Computed values

Formula	Space group	observed	Theory	Result
tetragonal Ba$_2$H$_2$ICl	P4mm	-	r2SCAN+rVV10	volume 26.6 Å³ per atom
wurtz-kesterite ZnLi$_2$GeSe$_4$	-	-	G0W0@r2SCAN, before the exciton	calculated band gap by G0W0, before the exciton 3.46 eV
Zr7Zn	Cmm2	-	PBEsol, from the Fermi surface	mean plasma frequency 2.14 eV
rocksalt lanthanum phosphide	Fm$\bar{3}$m	density = 5.22 g/cm³, cohesive energy = 1050 kJ/mol (heats of formation)	DFT (r2SCAN)	density 5.04 g/cm³; energy above competing phases -235 meV/atom; cohesive energy 5.48 eV/atom
orthorhombic NiSeI	Pmmn	-	r2SCAN+rVV10	width of the clear window above the lowest plasmon 0.00 eV; width of the hyperbolic range of photon energy 0.42 eV; chroma C* 8; lightness L* 74; redness a* 2; yellowness b* 8
orthorhombic barium zirconium selenide	Cmc2$_1$	-	r2SCAN+rVV10	volume 28.3 Å³ per atom
Sr2IrN3	Immm	-	rev-vdW-DF2	magnetic moment 0.00 μB per atom
orthorhombic Bi$_2$SnAgK$_4$	Pma2	-	r2SCAN+rVV10, from the Fermi surface	mean plasma frequency 2.04 eV
tetragonal Os$_2$O$_5$Cl$_2$	I4/mmm	-	DFT (r2SCAN)	formation energy -0.92 eV per atom
BiSb2O4I	P4/mmm	-	DFT (r2SCAN)	density 7.36 g/cm³; cohesive energy 3.66 eV/atom
orthorhombic BeMgF$_4$	Cmcm	-	r2SCAN+rVV10	formation energy -3.67 eV per atom
trigonal TiSc$_2$N$_3$	P$\bar{3}$m1	-	PBEsol with the coupling to phonons	Sommerfeld coefficient γ 4.03 mJ/(mol K²)
orthorhombic Ga$_2$Mg$_2$H	Amm2	-	DFT (r2SCAN)	formation energy -0.03 eV per atom
hexagonal yttrium dialuminide	P6$_3$/mmc	-	DFT (PBEsol)	volume 19.9 Å³ per atom
tetragonal TaBaN$_2$	P4/nmm	-	r2SCAN+rVV10	formation energy -1.24 eV per atom
rhombohedral BeLi$_3$TeCl$_3$	R3m	-	hybrid DFT (HSE06)	calculated least direct gap 4.89 eV